## C22H34Cu2I2O4S4 (#12)
r²SCAN+rVV10 results
elastic tensor component C46: 1.0 GPa